DFT results

Compound, Symmetry, experiment, Functional, ΔH_f [eV/atom]
trigonal BeCs3KSe3, No. 159, -, r²SCAN+rVV10, -1.26
tetragonal potassium bisulfate (KHSO4), No. 76, "KHSO4 (Pbca): formation enthalpy = -1158 kJ/mol, or -1.715 eV/atom (298.15 K)", DFT (r2SCAN), -1.65
monoclinic Cl6CrCsIn2, No. 8, -, r²SCAN+U, -1.43
monoclinic Be2CsNaO3, No. 8, -, r²SCAN+rVV10, -2.30